Simulation summary

1. Ag2AlFeO4 [P-3m1]: hybrid DFT (HSE06) largest unsigned sphere-projected magnetic moment among iron sites 4.02 μB, largest unsigned sphere-projected magnetic moment among oxygen sites 0.28 μB